Simulation summary

DFT (r2SCAN) gives MnAl2HfO6 (manganese aluminum hafnium oxide) (space group R3) (remark: not the ground state) an average electron effective mass of 0.55 m0.